Calculated properties

Within r2SCAN, the (001) Ba2GdMoO6 surface (I4/m, tetragonal) is found to have a surface energy per unit area of 0.98 J/m^2. Within r2SCAN, the (001) face of Ca16Ge15O46(CO2) (P-1, triclinic) (remark: perhaps lowered by a distortion) is found to have a surface energy per unit area of 0.97 J/m^2. Within PBEsol, the (211) Zr3Si surface (P4_2/n, tetragonal) is found to have a surface energy per unit area of 2.06 J/m^2. The (10-10) surface of NiAs-type TiAs (P63/mmc) was studied in PBEsol, where its surface energy per unit area equals 1.39 J/m^2. Within r2SCAN, the (001) MoRh2 surface (Cmcm, orthorhombic) is found to have a surface energy per unit area of 2.46 J/m^2. the (11-1) Al2Sn2O7 surface (C2/c, monoclinic) was studied in r2SCAN, where its surface energy per unit area equals 1.23 J/m^2. the (101) α-bismuth tantalate surface was studied in r2SCAN, where its surface energy per unit area equals 0.84 J/m^2. The (30-32) surface of Ce2Ru3Ir3B4 (P6/mmm) was studied in r2SCAN, where its surface energy per unit area equals 2.40 J/m^2. Within r2SCAN, the (301) Zr3Ga2 surface (P4/mbm, tetragonal) is found to have a surface energy per unit area of 1.92 J/m^2. Within r2SCAN, the (111) YZr3O surface (Pm-3m, cubic) is found to have a surface energy per unit area of 1.26 J/m^2. the (110) beta-MoNi4 surface (non-spin-polarized) was studied in r2SCAN, where its surface energy per unit area equals 2.83 J/m^2. Within r2SCAN, the (111) ordered PbZr0.8Ti0.2O3 surface (Cm, monoclinic) is found to have a surface energy per unit area of 0.95 J/m^2.